At the LAK with a full core hole on r2SCAN geometries level, an O atom (neighbours Zn at 1.86 Å (which has 4 O), In at 2.08 Å (6 O), In at 2.08 Å (6 O)) in amorphous InGaZnO4 (cooled at 270 K/ps) (defect-free, quenched sample 2, 1 eV broadening, energy scale calibrated to ZnO's measured peak) (remark: not checked against measurements; a learned potential made the glass) shows an O K-edge absorption cross section at the 1st of 2 peaks of 0.97 Mb and an O K-edge XAS peak cross-section (peak 2 of 2) of 0.74 Mb.